Calculations on Ag7 Cu1 [Fm-3m] with GFN1-xTB (tight binding) (remark: without LO-TO splitting) yield a highest optical phonon frequency at Γ of 177 1/cm.
Calculations on Li2N2C2SO [Pm] with rev-vdW-DF2 (remark: without LO-TO splitting) yield a highest optical phonon frequency at Γ of 2242 1/cm.
With r2SCAN meta-GGA, we obtain for As1 In1 Sn1 [I4mm] (remark: without LO-TO splitting) a highest optical phonon frequency at Γ of 114 1/cm.
With DFT-LDA, we obtain for Mg2 Pd1 [Fm-3m] (remark: without LO-TO splitting) a highest optical phonon frequency at Γ of 272 1/cm.
With PET-OMat-S (machine-learned potential), we obtain for Ag1 Au1 Ca1 Se1 Si1 Te3 [P1] (remark: without LO-TO splitting) a highest optical phonon frequency at Γ of 384 1/cm.
Calculations on Cu7 Pb1 [I4/mmm] with DFT (PBEsol) (remark: without LO-TO splitting) yield a highest optical phonon frequency at Γ of 232 1/cm.
With rVV10, we obtain for Kr [P63/mmc] (+2% strain along the [1-100] axis, no transverse cell relaxation) (remark: without LO-TO splitting) a highest optical phonon frequency at Γ of 64 1/cm.
With PET-OMat-S (machine-learned potential), we obtain for Ca3NbFe2S9 [P-3m1] (remark: without LO-TO splitting) a highest optical phonon frequency at Γ of 411 1/cm.
Calculations on Al1 As1 H1 Na1 [P63mc] with DFT (PBEsol) (remark: without LO-TO splitting) yield a highest optical phonon frequency at Γ of 1607 1/cm.
With r2SCAN meta-GGA, we obtain for Ag1 O1 Sc1 Se1 [P4/nmm] (remark: without LO-TO splitting) a highest optical phonon frequency at Γ of 525 1/cm.
With DFT (PBEsol), we obtain for PbZnSe2 [Pmc21] (remark: without LO-TO splitting) a highest optical phonon frequency at Γ of 218 1/cm.
Calculations on C48H20Cl4 [P-1] (pressurized to 2 GPa) with r2SCAN+D3(BJ) (remark: without LO-TO splitting) yield a highest optical phonon frequency at Γ of 3303 1/cm.
With MACE-MPA-0 (machine-learned potential), we obtain for Al4 Co1 Cu2 [P4/mmm] (remark: without LO-TO splitting) a highest optical phonon frequency at Γ of 346 1/cm.
With PET-OMat-S (machine-learned potential), we obtain for Ba2 Pd3 Si1 Zn4 [C222] (remark: without LO-TO splitting) a highest optical phonon frequency at Γ of 234 1/cm.
Calculations on Cu1 Nb1 [Pm-3m] with PET-OMat-S (machine-learned potential) (remark: without LO-TO splitting) yield a highest optical phonon frequency at Γ of 165 1/cm.
With DFT (PBEsol), we obtain for CsHg2AlTe4 [I222] (remark: without LO-TO splitting) a highest optical phonon frequency at Γ of 313 1/cm.
With PET-OMat-S (machine-learned potential), we obtain for Co1 Mn2 Ni3 W6 [P4mm] (remark: without LO-TO splitting) a highest optical phonon frequency at Γ of 268 1/cm.
With r2SCAN meta-GGA, we obtain for Co4 Sc5 Si1 [P4/mmm] (remark: without LO-TO splitting) a highest optical phonon frequency at Γ of 324 1/cm.
With rVV10, we obtain for C4H8N2O4 [C2/m] (remark: without LO-TO splitting) a highest optical phonon frequency at Γ of 3130 1/cm.
Calculations on Ag1 Ga1 Sc1 [P-6m2] with DFT (PBEsol) (remark: without LO-TO splitting) yield a highest optical phonon frequency at Γ of 214 1/cm.
With PET-OMat-S (machine-learned potential), we obtain for Br1 Cu1 I1 Tl1 [P3m1] (remark: without LO-TO splitting) a highest optical phonon frequency at Γ of 132 1/cm.
With SevenNet-0 (machine-learned potential), we obtain for Cs2 F5 In1 [P4/mmm] (remark: without LO-TO splitting) a highest optical phonon frequency at Γ of 455 1/cm.
With PET-OMat-S (machine-learned potential), we obtain for Fe2 Re1 Si3 [Cmmm] (remark: without LO-TO splitting) a highest optical phonon frequency at Γ of 421 1/cm.
With MACE-MPA-0 (machine-learned potential), we obtain for In3B2PAs4 [Imm2] (remark: without LO-TO splitting) a highest optical phonon frequency at Γ of 433 1/cm.
Calculations on Hf6InBi [Pm-3] with DFT (PBEsol) (remark: without LO-TO splitting) yield a highest optical phonon frequency at Γ of 203 1/cm.
Calculations on Cd4 Y1 [Pmma] with PET-OMat-S (machine-learned potential) (remark: without LO-TO splitting) yield a highest optical phonon frequency at Γ of 160 1/cm.
Calculations on Mo1 Nb5 [P4/mmm] with MACE-MPA-0 (machine-learned potential) (remark: without LO-TO splitting) yield a highest optical phonon frequency at Γ of 227 1/cm.
With MACE-MPA-0 (machine-learned potential), we obtain for B2 IrAl [Pm-3m] (remark: without LO-TO splitting) a highest optical phonon frequency at Γ of 256 1/cm.
Calculations on Cu1 Rh1 [Pm-3m] with PET-OMat-S (machine-learned potential) (remark: without LO-TO splitting) yield a highest optical phonon frequency at Γ of 232 1/cm.
Calculations on NbCo3Si4 [R3] with GFN1-xTB (tight binding) (remark: without LO-TO splitting) yield a highest optical phonon frequency at Γ of 425 1/cm.
Calculations on Fe3 Mn1 Ni3 Pt1 [P-4m2] with PET-OMat-S (machine-learned potential) (remark: without LO-TO splitting) yield a highest optical phonon frequency at Γ of 275 1/cm.
Calculations on As4 Cd1 Si2 Zn1 [I-4] with MACE-MPA-0 (machine-learned potential) (remark: without LO-TO splitting) yield a highest optical phonon frequency at Γ of 353 1/cm.